compound  case  theory  remark  bond distance of the new H-O bond in the final state [angstrom]  bond distance of the new S-Si bond in the final state [angstrom]
methylated amorphous SiO2 (a model of SiOCH), with 2.8 Si-CH3 and 1.4 OH per nm²  reaction BuSH → SBu* + H* (by S-H scission, opening one of the surface's Si-O bonds; BuSH = butanethiol), 1.45 nm² cell  r2SCAN+rVV10  one patch of a glass that a learned potential made; the slab may have a lower form  0.97  2.10